{"formula": "Ga2Se2Te", "sg": "#166", "xc": "LDA", "lowest optical phonon at the zone centre (negative if imaginary) [cm⁻¹]": -29.74}
{"formula": "TiIr2Cu", "sg": "#123", "xc": "SCAN+rVV10", "density of states within about 0.2 eV of the Fermi level [states/eV per atom]": 0.787, "mean Fermi velocity [10⁵ m/s]": 3.078}
{"formula": "Ca6MgCd3In2", "sg": "#107", "xc": "r²SCAN", "density [g/cm³]": 4.047, "mean distance to the nearest neighbour [Å]": 3.308, "lattice constant a [Å]": 5.448, "lattice constant c [Å]": 23.00, "mean distance from the In site to its 8 nearest neighbours [Å]": 3.324}
{"formula": "H2SeCl", "sg": "#1", "case": "at 2 GPa", "xc": "HSE06+D3(BJ)", "lowest optical phonon at the zone centre (negative if imaginary) [cm⁻¹]": 41.20}
{"formula": "Pd4CuGaAs", "sg": "#123", "xc": "SevenNet-0 (machine-learned potential)", "elastic constant C44 [GPa]": 36.70, "Poisson's ratio (Hill average)": 0.406, "longitudinal speed of sound in a polycrystal [km/s]": 4.281, "transverse speed of sound in a polycrystal [km/s]": 1.706, "elastic Debye temperature [K]": 231.0}
{"formula": "Ta4CN", "sg": "#164", "xc": "HSE", "bulk modulus [GPa]": 288}
{"formula": "Cd2Zn3SeTe4", "sg": "#160", "xc": "r²SCAN", "hole mass (harmonic mean over directions) [m_e]": 0.302}
{"formula": "CdZn3Se3Te", "sg": "#156", "case": "-0.75% uniaxial strain along [11-20]", "xc": "B1WC", "calculated smallest direct gap [eV]": 0.620}
{"formula": "Ga5PAsSb3", "sg": "#44", "xc": "PBE0", "calculated band gap [eV]": 1.48}
{"formula": "ScPdSi", "sg": "#189", "xc": "r²SCAN", "formation energy [eV per atom]": -1.02}
{"formula": "CsRbHCl", "sg": "R3m", "xc": "WC", "formation energy [eV per atom]": -1.08}
{"formula": "WTiS2Se2", "sg": "#187", "xc": "rVV10", "remark": "without LO-TO splitting", "highest zone-center phonon [cm⁻¹]": 391}
{"formula": "Ga7As6P", "sg": "I-4m2", "xc": "r²SCAN", "remark": "without LO-TO splitting", "highest zone-center phonon [cm⁻¹]": 358}
{"formula": "BaBr3", "sg": "#2", "xc": "r2SCAN+SOC", "calculated smallest direct gap [eV]": 2.369}
{"formula": "K2CaTe2", "sg": "#72", "xc": "r2SCAN+SOC", "formation energy [eV per atom]": -1.43}
{"formula": "LiHg2BSe4", "sg": "I-4", "case": "+3% biaxial strain in the (001) plane, other dimensions held", "xc": "GGA-PBEsol", "lowest optical phonon at the zone centre (negative if imaginary) [cm⁻¹]": 29.50}
{"formula": "VNi2Ag", "sg": "#123", "case": "on the lattice of VPd2Ag", "xc": "HISS", "density of states within about 0.2 eV of the Fermi level [states/eV per atom]": 0.649, "mean Fermi velocity [10⁵ m/s]": 4.405}
{"formula": "Sc2CaSnO6", "sg": "#146", "xc": "LAK", "electron effective mass [electron masses]": 0.58}
{"formula": "Ca2Sn3O8", "sg": "#12", "case": "+2% uniaxial strain along [010], other dimensions held", "xc": "r²SCAN", "remark": "without LO-TO splitting", "highest zone-center phonon [cm⁻¹]": 617}
{"formula": "TiAu5", "sg": "#65", "case": "at 10 GPa", "xc": "GGA-PBEsol", "lowest optical phonon at the zone centre (negative if imaginary) [cm⁻¹]": 70.45}
{"formula": "PtNiGeSi", "sg": "#26", "xc": "SevenNet-0 (machine-learned potential)", "bulk modulus [GPa]": 143}
{"formula": "LiO (dilithium peroxide)", "sg": "#136", "xc": "HSE", "lowest optical phonon at the zone centre (negative if imaginary) [cm⁻¹]": 136.2}
{"formula": "BaPdZn2Ge", "sg": "#44", "case": "at 2 GPa", "xc": "BEEF-vdW", "density of states within about 0.2 eV of the Fermi level [states/eV per atom]": 0.387}
{"formula": "HgBeS2", "sg": "#8", "xc": "r²SCAN", "volume [Å³ per atom]": 19.3}